BeCdGe2N4 (#82)
functional: AFQMC on cohesion (with the RPA's size correction)
AFQMC atomization energy per atom: 4.341 eV per atom
proportion of the cohesion energy arising from correlation effects: 50 %

4H-SiC
functional: AFQMC on cohesion (with the RPA's size correction)
AFQMC atomization energy per atom: 6.47 eV per atom
proportion of the cohesion energy arising from correlation effects: 31 %
measured: SiC (zincblende, F-43m): cohesive energy 6.15 eV per atom

scheelite-type MoCaO4
functional: AFQMC on cohesion (with the RPA's size correction)
AFQMC atomization energy per atom: 5.879 eV per atom
proportion of the cohesion energy arising from correlation effects: 49 %

Mg2GeSiN4 (#31)
functional: AFQMC on cohesion (with the RPA's size correction)
AFQMC atomization energy per atom: 4.927 eV per atom
proportion of the cohesion energy arising from correlation effects: 41 %

BiAl2P (#122)
functional: AFQMC on cohesion (with the RPA's size correction)
AFQMC atomization energy per atom: 3.654 eV per atom
proportion of the cohesion energy arising from correlation effects: 46 %

Ca2NH (R-3m)
functional: AFQMC on cohesion (with the RPA's size correction)
AFQMC atomization energy per atom: 3.57 eV per atom
proportion of the cohesion energy arising from correlation effects: 41 %

wurtzite-derived Mg2SbN3 (Cmc21)
functional: AFQMC on cohesion (with the RPA's size correction)
AFQMC atomization energy per atom: 3.946 eV per atom
proportion of the cohesion energy arising from correlation effects: 53 %

SrAg2S2 (P-3m1)
functional: AFQMC on cohesion (with the RPA's size correction)
AFQMC atomization energy per atom: 3.70 eV per atom
proportion of the cohesion energy arising from correlation effects: 40 %

CdLiKO2 (#12)
functional: AFQMC on cohesion (with the RPA's size correction)
AFQMC atomization energy per atom: 3.32 eV per atom
proportion of the cohesion energy arising from correlation effects: 47 %

KZnSb (P63/mmc)
functional: AFQMC on cohesion (with the RPA's size correction)
AFQMC atomization energy per atom: 2.16 eV per atom
proportion of the cohesion energy arising from correlation effects: 53 %

InMg2CuS4 (#121)
functional: AFQMC on cohesion (with the RPA's size correction)
AFQMC atomization energy per atom: 3.85 eV per atom
proportion of the cohesion energy arising from correlation effects: 36 %

KSi2N3 (#36)
functional: AFQMC on cohesion (with the RPA's size correction)
AFQMC atomization energy per atom: 5.27 eV per atom
proportion of the cohesion energy arising from correlation effects: 40.6 %

chalcopyrite-type BeSiP2
functional: AFQMC on cohesion (with the RPA's size correction)
AFQMC atomization energy per atom: 4.30 eV per atom
proportion of the cohesion energy arising from correlation effects: 39 %

BaCa2P2 (P-3m1)
functional: AFQMC on cohesion (with the RPA's size correction)
AFQMC atomization energy per atom: 3.78 eV per atom
proportion of the cohesion energy arising from correlation effects: 36.4 %

CaNaAsO4 (#63)
functional: AFQMC on cohesion (with the RPA's size correction)
AFQMC atomization energy per atom: 4.754 eV per atom
proportion of the cohesion energy arising from correlation effects: 40 %

CaLi2O2 (#164)
functional: AFQMC on cohesion (with the RPA's size correction)
AFQMC atomization energy per atom: 4.61 eV per atom
proportion of the cohesion energy arising from correlation effects: 34 %